First-principles data

GaAs(110) + 11.8 H/nm² (adsorbed on the bare surface), 1.35 nm² surface cell by HSE06//r²SCAN+rVV10 (remark: a rebuilt layer, which a real surface needn't reach; r2SCAN+rVV10 missed its lab check on level shifts) => VBM of the upper half of the slab vs. vacuum -5.63 eV, CBM of the slab's upper half vs. vacuum -3.30 eV
formation of cyclo[CH2CH2CH2CH2CH2CH]* and H* from cyclo[CH2CH2CH2CH2CH2CH2]* on the RuAl(110) facet with Al/Ru termination by rev-vdW-DF2 (remark: this method missed its lab check) => energy barrier for the surface reaction from the adsorbed initial state 0.69 eV, transition-state energy referenced to the vapour-phase reactant -0.06 eV
low-cristobalite SiO2(101) carrying 4.9 single (Q³) SiOH groups per 100 Å², reaction O-GaEt(OH)* + H2O → O-Ga(OH)2* + C2H6 (co-reactant's ligand exchange; following O-H* + GaEt3 → O-GaEt2* + C2H6 and then O-GaEt2* + H2O → O-GaEt(OH)* + C2H6; the grafted Ga is bonded to one O and one OH of the surface), 1.63 nm² supercell by r²SCAN+rVV10 (remark: this method missed its lab check on barriers; a higher saddle may lie on the way) => reaction barrier with respect to the adsorbed initial state 1.87 eV, E(TS) − E(separated reactants) 0.84 eV, activation energy of the back reaction from an intermediate 1.76 eV
4H-SiC, Mg_Si–P_C complex, 4H polytype, charge 0, spin 1/2, on the quasi-cubic site of C and the quasi-cubic site of Si, about Cs symmetry, nucleus: C with 4 Si at 1.88 to 1.90 Å, 2.83 Å from the atom with the most spin, mean of 2 alike by HSE06 hybrid DFT => A(¹³C) principal value (smallest in magnitude) 5.30 MHz, intermediate-magnitude principal value of the ¹³C hyperfine tensor 5.49 MHz, ¹³C hyperfine tensor eigenvalue with the largest absolute value 25.7 MHz, core-polarization contribution to the ¹³C isotropic hyperfine coupling constant -7.37 MHz
gas-phase ligand exchange Sb(N(CH3)2)3 + Zn(C2H5)2 → Sb(N(CH3)2)2(C2H5) + Zn(N(CH3)2)(C2H5) by PW6B95-D3(BJ)//ωB97X-D3(BJ) (remark: not checked against measurements) => 298 K activation enthalpy for the singlet channel measured from the separated-reactant asymptote 35.6 kJ mol⁻¹
cubic Sc2O3, Co_Sc defect, lattice site of multiplicity 8 and Wyckoff letter a, bonded to 6 O, bond lengths averaging 2.12 Å by r2SCAN meta-GGA => shortest Co–O bond length, q = +2 1.90 Å, Co displacement from the ideal lattice site, charge state +2 0.00 Å, shortest Co–O bond length, q = +1 1.93 Å, Co displacement from the ideal lattice site, charge state +1 0.00 Å, shortest Co–O bond length, q = -2 2.22 Å, Co displacement from the ideal lattice site, charge state -2 0.02 Å
hydroxylated m-HfO2(-111) slab with 2.3 singly coordinated and 2.3 bridge-bonded OH groups per nm² of surface, surface O atom (bonded to 3 Hf, and to Zr of the adsorbate; 1.5 Å below the adsorbate-free surface's top heavy atom) beside the adsorbed product of the step O-H* + O-Zr(NMe2)3* → (O)2Zr(NMe2)2* + HNMe2 (earlier: Zr(NMe2)4 binds at O-H and loses NMe2 as HNMe2), adsorbate coverage of 0.76 per nm² by PBEsol ΔSCF on r²SCAN+rVV10 geometries (remark: its lab check passed, but had no case like this; the product may have lower forms) => O 1s core-level binding energy (CLBE, from the surface's pre-adsorption vacuum level, aligned to one measured peak) 535.39 eV, O 1s relative binding energy (substrate line set to zero) 0.04 eV
the reaction Ti(N(CH3)2)2Cl2* → Ti(CH3NCH2)(N(CH3)2)Cl2* + H* on Al-terminated γ-TiAl(110) precovered with 7.3 Cl per nm², 1.37 nm² cell by rev-vdW-DF2 (remark: the layer has a lower arrangement that the search missed; the barrier may be too high, as the path starts above the reactants' lowest state; the surface itself rearranges; counts from the reactant's rearranged layer; the top may be too high, as its layer is in a higher form than the reactant's; the search may have missed a lower arrangement of the layer; may include a further rebuilding of the surface; the layer is metastable; the barrier may be too low, as DFT didn't follow the whole path) => d(C–H) at the transition state for the bond being cleaved 1.54 Å, imaginary frequency of the transition state (magnitude, rigid slab) 1043 cm-1, q_Bader(ads) at the TS -1.31 e, zero-point energy correction to the forward activation energy -0.11 eV
In-Zn-O in the amorphous phase (In:Zn at. ratio 2:1), In atom (bonded to 6 O at 2.14 to 2.42 Å), undefected host, quenched structure no. 8 by HSE06 on r²SCAN geometries (remark: such values missed their lab check, which had only other elements; a learned potential made the glass) => ¹¹⁵In C_Q 224 MHz
otherwise clean Ge(001)-2×1, reaction SiCl2* → SiCl* + Cl* (decomposition of an adsorbed fragment; the group's Cl moves to a surface Ge atom that is two bonds from its site) bridging the two atoms of one dimer (Ge and Ge), 2.56 nm² cell by r²SCAN+rVV10 => Cl-Ge internuclear distance across the new bond in the optimized product structure 2.21 Å
La2Si2O7 (amorphous), reaction Si-O + HF → Si-F + H-O of one molecule with one Si-O bond, one site chosen for a low-lying TS, bond length 1.63 Å, attacked Si neighbors: 4 O, leaving O neighbors: 1 Si + 2 La, angles to the bond: 94°, 133° by r²SCAN+rVV10 (remark: this method missed its lab check on reaction energies; a learned potential made the glass; other bonds change too; the search is unsure in glasses with a metal; the molecule splits at another bond first; the attacked bond doesn't fully break) => free energy change of the reaction at 25 °C with every gaseous species at 1 bar -0.03 eV, free energy change of the reaction at 400 °C with every gaseous species at 1 bar 0.55 eV, free energy change of the reaction at 900 °C with every gaseous species at 1 bar 1.30 eV
RhSi (Pnma), vacancy-mediated Sn diffusion, Si-substitutional, in a pair with V_Si, axes chosen so that c > a > b by r2SCAN meta-GGA => Bader charge on Sn in the most stable configuration 0.74 e, magnetic moment of Sn in the lowest-energy state 0 Bohr magnetons, relaxation volume in the lowest-energy state 4.9 Å^3, shortest Sn-Rh distance in the lowest-energy state 2.54 Å, shortest Sn-Si distance in the lowest-energy state 2.70 Å
wurtzite ZnO (P63mc), Te on O's site, net spin 0 μB at charge +6 and 1 μB at charge +5 by r2SCAN meta-GGA (remark: the same atoms are lower as another defect; it has rearranged away from the named sites; one charge is never the lowest (negative U); an unsure charge correction; one vibration describes it poorly; such values missed their lab check) => effective phonon energy ħΩ in charge state +6, along the +6/+5 configuration coordinate 18 meV, effective phonon energy ħΩ in charge state +5, along the +6/+5 configuration coordinate 19 meV
amorphous phase of In-Ga-Zn-O with 1:1:4 cation stoichiometry, O atom (bonded to 2 In and 2 Zn at 1.99 to 2.19 Å), undefected host, quenched structure no. 5 by r2SCAN meta-GGA (remark: such values missed their lab check; a learned potential made the glass) => NQCC C_Q for ¹⁷O 3.30 MHz, quadrupolar asymmetry parameter η_Q 0.33
m-ZrO2, Ti_Zr defect, charge -1, spin 1/2, about C1 symmetry, nucleus: O with 2 Zr at 2.01 to 2.12 Å and 1 Ti at 2.05 Å, 2.05 Å from the atom with the most spin by DD-PBE0 on HSE06 geometries => ¹⁷O isotropic hyperfine coupling constant 4.34 MHz, ¹⁷O anisotropic HFCC A_aniso (A∥ = A_iso + 2A_aniso) -1.92 MHz, ¹⁷O quadrupole coupling constant 0.78 MHz, N↑ − N↓ in the atom's Voronoi cell 0.016 electrons
a shorted capacitor of tetragonal (P4mm) PbZr0.5Ti0.5O3 (001) between Rh(001) electrodes, 16 cation planes thick, ending in (Zr,Ti)O2 below and PbO above, ordered alloy, fcc Rh strained to fit the film, single domain, polarized away from the top interface by PBEsol with a finer k-mesh on r²SCAN+rVV10 geometries (remark: the same calculation in HSE06 missed its lab check; the electrode is strained by up to 6.0%; an interface reacted) => electron Schottky barrier height with polarization pointing away from the interface 1.01 eV, electron barrier height for polarization directed toward the interface 0.59 eV, Schottky barrier for holes Φ_Bp (P away from the contact) 1.38 eV, E_F − E_V at the interface that the polarisation points towards 1.80 eV
β-Si3N4(0001) with 6.0 NH2 and 6.0 NH per nm², gain peak (mostly the symmetric C-H stretch of CH3 bonded to Si) in the infrared difference spectrum (after less before, reacting groups only, field normal to the surface, 20 cm-1 line width) of the step N-H* + SiMe3Cl → N-SiMe3* + HCl, 1.5 nm² cell by r²SCAN+rVV10 (remark: such values missed their lab check in r2SCAN+rVV10; the product may have lower forms) => band position (harmonic approximation) 3004 cm-1
amorphous phase of In-Ga-Zn-O with 3:2:1 cation stoichiometry, O atom (bonded to 2 In and 1 Ga; 3.05 Å from the defect) at an O vacancy holding one H (charge +1; as H on metal; the missing O was bonded to 2 In and 1 Ga; nearest metals In at 1.9 Å, In at 2.1 Å, Ga at 2.7 Å, Ga at 3.1 Å and Ga at 3.4 Å) by r2SCAN meta-GGA (remark: such values missed their lab check; a learned potential made the glass) => NQCC C_Q for ¹⁷O 4.54 MHz, quadrupolar asymmetry parameter η_Q 0.58
H_i in a-In-Sn-Zn-O (In:Sn:Zn = 4:1:1), mean over samples by HSE06 (relaxed in HSE06) + transition-state theory with r²SCAN prefactors (remark: a learned potential made the glass; the activation energy is too high, to judge by measurements on In-Ga-Zn oxides) => log10 of the effective defect diffusivity in cm²/s at 100 °C, Fermi level at the conduction band minimum, including trapping at charge -1 -17.5, log10 of the effective defect diffusivity in cm²/s at 200 °C, Fermi level at the conduction band minimum, including trapping at charge -1 -14.0, log10 of the effective defect diffusivity in cm²/s at 300 °C, Fermi level at the conduction band minimum, including trapping at charge -1 -11.8, log10 of the effective defect diffusivity in cm²/s at 400 °C, Fermi level at the conduction band minimum, including trapping at charge -1 -10.2
ZnSe, Au_i defect by HSE06 hybrid DFT (remark: a lower state may be missing; a further charge may be stable; this method missed its lab check) => highest stable charge q 1 e, lowest stable charge state 0.00 e
C adatom overlayer on Ir(100), surface cell area 1.19 nm² by rev-vdW-DF2 (remark: the surface itself rearranges; lies above a mixture of thinner and denser layers in rev-vdW-DF2) => mean formation energy per adsorbate at 8.4 per nm², against CH4(g) and H2(g) 1.37 eV, mean formation energy per adsorbate at 11.8 per nm², against CH4(g) and H2(g) 1.74 eV
outward diffusion of F at the Sc-terminated ScSi(010) surface, axes c < a < b, the most weakly bound atom of an adsorbed layer of 5.2 F atoms/nm² (3 per cell), with the others left on the surface, from its most stable site up to 2.15 Å deep to that on the surface by BEEF-vdW on rescaled rev-vdW-DF2 geometries (remark: not checked against measurements; a lower route may have been missed; the saddle leads to a state with another adatom moved) => E_a (overall, without ZPE) 0.13 eV
a-InGaZnO4 terminated by OH at an areal density of 6.9 nm⁻², band of the W-O stretch of O bonded to Ga and W (mixed with the Ga-O stretch of O bonded to Ga and W; one mode per cell) at the reacting site after the step O-H* + WF6 → O-WF5* + HF, cell area 1.2 nm² by DFT (PBEsol) (remark: one small patch, and a learned potential made the glass; the product may have lower forms) => average length of the stretching bonds 1.802 Å
amorphous phase of In-Ga-Zn-O with 1:4:1 cation stoichiometry, Ga atom (bonded to 4 O at 1.83 to 1.87 Å) (the 2nd highest in coupling of 3 such), undefected host, quenched structure no. 6 by r2SCAN meta-GGA (remark: such values missed their lab check; a learned potential made the glass) => quadrupole interaction constant C_Q of the ⁷¹Ga nucleus -14.9 MHz, quadrupolar asymmetry parameter η_Q 0.81